{"compound": "NbW2Mo9", "space_group": "No. 71", "system": "+0.75% biaxial strain in the (010) plane", "method": "PET-OMat-S (machine-learned potential)", "remark": "without LO-TO splitting", "highest Γ-point phonon frequency [1/cm]": 254}
{"compound": "W2Nb2CN3", "space_group": "No. 38", "system": "on the lattice of Ta2Nb2CN3", "method": "HSE06", "mean density of states in a window of roughly ±0.2 eV centred on E_F [states/eV per atom]": 0.207}
{"compound": "Bi4O7", "space_group": "No. 2", "method": "r²SCAN", "remark": "without LO-TO splitting", "highest Γ-point phonon frequency [1/cm]": 650}
{"compound": "ilmenite-type zinc metasilicate", "space_group": "No. 148", "method": "HSEsol", "calculated lowest direct bandgap [eV]": 6.087}